Calculated properties

Formula & Space group & Case & Theory & Remark & Formation energy per atom [eV/atom] \\
\hline
Lu2CS & R-3m & - & DFT (r2SCAN) & - & -1.59 \\
AgSeO2F & P21/m & - & SevenNet-0 (machine-learned potential) & - & -0.86 \\
SnHfSe4 & P-42c & - & vdW-DF2 & doubtful: it includes the strain energy of another functional's geometry & -0.62 \\
Mg$_{7}$S$_{2}$Te$_{5}$ & R3m & - & MACE-MPA-0 (machine-learned potential) & - & -1.00 \\
Y3Li4Ge4 & Immm & - & vdW-DF-cx & doubtful: it includes the strain energy of another functional's geometry & -0.71 \\
trilithium vanadate (Li$_{3}$VO$_{4}$) & P2/c & - & SOGGA11 & doubtful: it includes the strain energy of another functional's geometry & -2.06 \\
CeNi2Al3 & P6/mmm & - & DFT (r2SCAN) & - & -0.61 \\
Ca$_{2}$CdSbBi & Cmc2$_{1}$ & - & DFT (r2SCAN) & - & -0.88 \\
GaZnCoIr & F$\bar{4}$3m & - & SCAN+rVV10 & - & -0.27 \\
Al$_{3}$Ni$_{2}$Ru$_{3}$Ti$_{2}$ & P4mm & - & r2SCAN+rVV10 & doubtful: it includes the strain energy of another functional's geometry & -0.73 \\
GeSeTe & P2$_{1}$/m & - & PET-MAD-S 1.6 (machine-learned potential) & doubtful: it includes the strain energy of another functional's geometry & -0.06 \\
Na5H4F & R-3m & - & hybrid DFT (HSE06) & - & -0.74 \\
NbSi$_{5}$CGe$_{5}$ & P3m1 & - & PET-OMat-S (machine-learned potential) & - & 0.34 \\
InAl2B5N8 & P3m1 & - & r2SCAN+D3(BJ)-ATM & - & -0.31 \\
Ge$_{2}$C$_{3}$ & Imma & - & PET-OMAD-S (machine-learned potential) & doubtful: it includes the strain energy of another functional's geometry & 0.57 \\
BaPtO3 & P63/mmc, No. 194 & - & DFT-PBEsol & - & -1.58 \\
AlCu$_{3}$Ta & Cmcm & - & optB88-vdW & doubtful: it includes the strain energy of another functional's geometry & -0.02 \\
Cd$_{8}$S$_{6}$TeSe & Pm & - & PET-OMAD-S (machine-learned potential) & - & -0.57 \\
Al$_{4}$PtSc$_{2}$Ge$_{2}$ & I4/mmm & - & WC & doubtful: it includes the strain energy of another functional's geometry & -0.70 \\
InCo$_{2}$Sr$_{2}$ & Immm & spins ferromagnetic & DFT-PBEsol & - & 0.12 \\
Hg$_{4}$RbCsAs$_{2}$ & Pmm2 & - & DFT (r2SCAN) & doubtful: it includes the strain energy of another functional's geometry & -0.16 \\
BiLa$_{4}$Mg$_{4}$As$_{3}$O$_{2}$ & Amm2 & - & optPBE-vdW & - & -1.52 \\
Sn$_{2}$Au$_{2}$Mg$_{2}$Sr & R$\bar{3}$m & - & rSCAN & doubtful: it includes the strain energy of another functional's geometry & -0.56 \\
C$_{18}$H$_{12}$ClN$_{3}$O$_{3}$ & P$\bar{1}$ & - & r2SCAN+D3(BJ) & doubtful: the cell isn't fully relaxed & -0.14 \\
Hf3SSe3Te2 & Cm & - & DFT (LDA) & doubtful: it includes the strain energy of another functional's geometry & -1.25 \\
GaIn$_{3}$TeS$_{3}$ & Pm & - & DFT-PBEsol & - & -0.43 \\
Ga$_{4}$HgAs$_{4}$S & R3m & - & DFT-PBEsol & - & -0.31 \\
Pb$_{2}$BaTe$_{3}$ & P$\bar{3}$m1 & - & vdW-DF2 & - & -1.00 \\
Au2CuPbTe4 & I-42m & - & rMS-RPBEl & doubtful: it includes the strain energy of another functional's geometry & -0.09 \\
Nb2V2Si3 & C2/m & - & MACE-MPA-0 (machine-learned potential) & - & -0.39 \\
CuTePSe & R3m & - & DFT (r2SCAN) & - & 0.08 \\
PtCoSi$_{2}$ & Pmc2$_{1}$ & - & DFT-PBEsol & - & -0.72 \\